First-principles data

Crystal	Space group	System	Method	Remark	Defect formation energy [eV]
orthorhombic Mo6Nb5Ti	Immm	Ti_Mo⁰ defect (next to 7 Nb and 1 Ti), 24-site supercell, all Δμ = 0 relative to the elemental phases	hybrid DFT (HSE06)	doubtful: it includes the strain energy of another functional's geometry	0.1
rhombohedral TiHf6N7	R-3	V_N⁰ defect (next to 5 Hf and 1 Ti), 28-site supercell, all Δμ = 0 relative to the elemental phases	DFT (PBEsol)	doubtful	3.3
orthorhombic PdPtRuTa	Pmmm	Pt_Ta⁰ defect, 32-site supercell, all Δμ = 0 relative to the elemental phases	DFT (PBEsol)	-	2.8
CuF3	Im-3	neutral Cu interstitial, 32-atom cell, F-rich	DFT (PBEsol)	-	2.6
tetragonal neptunium hexaboride	P4/mmm	V_B⁰ defect (site 1 of 2), in the boron-rich limit, using a cell of 28 atoms	BEEF-vdW	doubtful: it includes the strain energy of another functional's geometry	2.8
monoclinic Co2Ti5	C2/c	Co_i⁰ defect, in the cobalt-rich limit, using a cell of 28 atoms	hybrid DFT (HSE06)	doubtful: it includes the strain energy of another functional's geometry	0.6
orthorhombic Al8Cu3Ru	C222	V_Al⁰ defect (next to 11 Al and 4 Cu), 36-site supercell, all Δμ = 0 relative to the elemental phases	SevenNet-0 (machine-learned potential)	doubtful: it relaxed to a cell whose proportions differ from the given one's by over 8%	0.6
orthorhombic Y3Mg5	Cmmm	V_Mg⁰ defect (site 1 of 3), in the yttrium-rich limit, using a cell of 32 atoms	DFT (PBEsol)	-	1.3
monoclinic Zn6CdO7	C2	V_O⁰ defect (site 2 of 4), 28-site supercell, all Δμ = 0 relative to the elemental phases	hybrid DFT (HSE06)	doubtful: it includes the strain energy of another functional's geometry	4.0
Y2Co2Ga	P4/mbm	neutral Co-on-Ga antisite, 30-atom cell, from the pure elements	BEEF-vdW	doubtful: it includes the strain energy of another functional's geometry	1.5
trigonal V8Ta3Hf	P3m1	v_Ta⁰ defect (next to 1 Hf, 3 Ta and 12 V), 36-site supercell, all Δμ = 0 relative to the elemental phases	DFT (r2SCAN)	-	5.8
rhombohedral ordered W0.5Mo0.5S1.5Te0.5	R3m	Mo_i⁰ defect, 24-site supercell, all Δμ = 0 relative to the elemental phases	rVV10	-	3.5